rhombohedral Tl2MnGeCl6 in R-3, neutral Ge-on-Tl antisite defect, 30-atom cell, from the pure elements; PBEsol (remark: not the ground state); formation energy: 2.7 eV
monoclinic MgAg2SiSSe3 (010) surface in Cm, 12.2 Å film; PBEsol; calculated smallest direct gap: 1.458 eV
CaMg6VO8 in P4/mmm, neutral O vacancy (next to 1 Ca and 5 Mg), 32-atom cell; BLYP; calculated widest gap near the Fermi level: 1.825 eV; calculated gap between filled and empty levels: 0.215 eV
LiVF6 in C2/m, O substituting for F (site 2 of 2), 2.78% O; PBEsol; net spin moment of the cell: 1 μB; largest spin moment on one atom: 0.783 μB
AgCuF6 in P312, neutral F vacancy, 24-atom cell; HSE06 (remark: doubtful: the cells may be in different spin or electronic states, so their differences needn't come from the stated change); calculated widest gap near the Fermi level: 0.895 eV; calculated gap between filled and empty levels: 0.895 eV
C11b molybdenum digermanide, substitutional Mn on the Mo site, 1 in 9; HSE06; density of states within about 0.4 eV of the Fermi level: 0.160 states/eV per atom; spin polarisation near the Fermi level: -31.53 %; net spin moment of the cell: 3.062 μB; largest spin moment on one atom: 3.818 μB
GdCu4In in F-43m, neutral Cu-on-In antisite, 24-atom cell; HSE12s (remark: doubtful); largest spin moment on one atom: 6.941 μB
monoclinic Ga2Ti2O7 in P2_1/c, substitutional Zn on the Ga site, 1 in 8; RS-DDH; calculated gap between filled and empty levels: 3.015 eV; net spin moment of the cell: 1 μB; largest spin moment on one atom: 0.750 μB
orthorhombic Ba2GaSe in Cmcm; r2SCAN; volume: 37 Å³ per atom
Co2PdNi in I-4m2, (100) surface, 5.4 Å film; r2SCAN; surface energy: 2.2 J/m²
tetragonal NbCuAl (100) surface in I4mm, 5.7 Å film; BEEF-vdW (remark: doubtful: it includes the strain energy of another functional's geometry); surface energy: 2.1 J/m²
hexagonal NaGeSb (10-10) surface in P6_3mc, 10.4 Å film; LDA (remark: doubtful: it includes the strain energy of another functional's geometry); surface energy: 0.7 J/m²
tetragonal Cd3SnSe4 in I-42m, substitutional Tl on the Sn site, 1 in 4; HSE06 (remark: doubtful: it includes the strain energy of another functional's geometry); substitution energy: 0.0 eV
Ca3Pd2 in P4/mbm, neutral B interstitial, 30-atom cell, Ca-rich; PBEsol; formation energy: 1.3 eV
monoclinic Zr3TaSe8 in C2/m; r2SCAN+D3(BJ); density of states within about 0.4 eV of the Fermi level: 0.305 states/eV per atom
PbVAsO6 in P312, (11-20) surface, 5.0 Å film; r2SCAN; calculated band gap: 2.8 eV